Simulation summary

Task: estimate the hybrid DFT (HSE06) result for a Ga vacancy containing extra H near the interface of amorphous HfO2 on amorphous InGaZnO4 (1.0 Å into the a-InGaZnO4 from interface 1) (remark: one site in one model; includes a wider rearrangement of the stack; the defect moves or rebonds away from this site; not checked against measurements).
Answer: energy to release H to an interstitial site 5.8 Å into amorphous InGaZnO4, Fermi level at the CBM of amorphous InGaZnO4 0.97 eV